First-principles data

Compound  System  Method  Remark  Mean segregation energy per solute atom (segregated state minus most stable site in bulk CuAl2) [eV]
O at the asymmetric 31° grain boundary (-5 -3 4)/(-3 2 1) in θ-CuAl2  most stable arrangement found, 5.44 solute atoms per nm²  PBEsol  not checked against measurements; the solute changed the boundary's structure  -0.32